First-principles data

[RPBE] tetragonal Sr2ZrTiO6 (P4mm, tetragonal): theoretical smallest direct gap = 2.421 eV
[HSE06@PBE] trigonal Cd2SSe (P3m1, trigonal): theoretical smallest direct gap = 1.441 eV